DFT results

tetragonal YRhGaSb₃ (I4/mmm) by r2SCAN+rVV10 (remark: the magnetic order is undecided) -> largest atomic moment 0.41 μB, magnetisation 0.05 T, size of the spin polarisation at Fermi level 42 %, lead of parallel spins over the best other order 0.0 meV per magnetic atom
tetragonal MnCuAs (P4/nmm) by r²SCAN -> formation energy -0.24 eV/atom